| Formula | Symmetry | System | Method | E<sub>strain</sub> [meV/atom] | Uniaxial stress (+ tensile, − compressive) [GPa] |
|---|---|---|---|---|---|
| CdZnSn<sub>2</sub>Sb<sub>4</sub> | I-4, no. 82 | -2% [100] uniaxial strain | MACE-MPA-0 (machine-learned potential) | 0.875 | -0.395 |